Simulation summary

1. single sulfur atom on the (211) face of molybdenum: r2SCAN+rVV10 (remark: the slab's magnetism may be an artefact) nearest-neighbour distance to Mo at the preferred adsorption site 2.42 Å, vertical adatom height in the most favourable adsorption site, referenced to the clean surface's outermost atom 1.30 Å, net atomic charge from Bader analysis at the most stable site -0.94 e, adatom local spin magnetic moment, magnitude, by Hirshfeld analysis at the energetically most favorable site 0.00 μB